harmonic transition-state theory on optB88-vdW//rev-vdW-DF2 gives *SiF2CH3 → *CH3 + *SiF2 on the Si-terminated (110) facet of Mo5Si3 (remark: the same calculation in rev-vdW-DF2 missed its lab check on barriers) a log10 of the forward rate constant in s⁻¹ (200 °C) of 0.1, a log10 of the forward rate constant in s⁻¹ (300 °C) of 2.3, a log10 of the forward rate constant in s⁻¹ (400 °C) of 3.8 and a log10 of the backward rate constant in s⁻¹ (300 °C, per site at unit coverages) of 2.6.
ωB97M-V//ωB97X-D3(BJ) predicts that gaseous Al(vinyl)2 (name: divinylaluminium) (remark: not checked against measurements) has a vertical ionization energy of 7.03 eV, an adiabatic ionization energy of 6.11 eV, a vertical electron affinity of 0.78 eV, an adiabatic electron affinity of 1.21 eV and an anion vertical detachment energy of 1.50 eV.
PBEsol on r2SCAN geometries predicts that amorphous Ni50Ta50 with one added Ir atom (relaxed from the largest voids, site-averaged) (remark: not checked against measurements; a learned potential made the glass) has a solution energy (against bulk Ir) of -0.44 eV and a solution energy at the easiest hop's saddle (against bulk Ir) of 1.27 eV.
CCSD(T)//PBE0-D3(BJ) gives the gas-phase reaction SnCl3(OMe) → SnCl3 + OMe (remark: not checked against measurements) a bond dissociation enthalpy at 298 K of 310.0 kJ/mol.
rev-vdW-DF2 predicts that the reaction Sc(Cp)* → Sc(cyclo[CCHCHCHCH])* + H* on Sc/Si-terminated ScSi(010) (axes c < a < b) (remark: this method missed its lab check; the program warned about an electronic state) has an activation barrier from the adsorbed reactant of 0.82 eV.
r²SCAN gives the coherent twin interface on the (111) plane in platinum (No. 225) (remark: rough) an expansion normal to the fault of 0.04 Å.
r²SCAN predicts that a Zn atom (bonded to 4 O; 2.76 Å from the defect) at interstitial H (charge -1; as H on metal; nearest metals Zn at 1.6 Å, Zn at 1.7 Å, Zn at 2.4 Å, Zn at 2.8 Å and Ga at 3.5 Å) in amorphous Ga-Zn-O with Ga:Zn = 2:1 (remark: not checked against measurements; a learned potential made the glass; usually not the lowest form at this charge; includes a lasting rearrangement of the glass; without the cell's charged background, about 0.2 eV higher per unit of positive charge; with the core hole its sign may differ) has an initial-state Zn 1s binding-energy shift (relative to its element's mean in the defect-free film) of 0.26 eV and an initial-state Zn 1s binding-energy shift (relative to the same atom without the defect) of 0.33 eV.
binary-encounter-Bethe (BEB) theory on Hartree-Fock orbitals with an ωB97M-V threshold predicts that gaseous Si(NH2)(OMe)3 (name: aminotrimethoxysilane) (remark: not checked against measurements) has a peak total electron-impact ionization cross section of 17.4 Å² and an electron energy at the peak of the ionization cross section of 86 eV.